A two-dimensional crystal of InYSe3 (space group #160) (3-layer slab) was studied in DFT-LDA (remark: doubtful), where its workfunction equals 3.96 eV.
A (110)-oriented film of MoWNb (~8 Å slab cut parallel to {10-10} of the hexagonal parent structure, with Co occupying the outermost W sites) was studied in r2SCAN meta-GGA, where its workfunction equals 3.72 eV.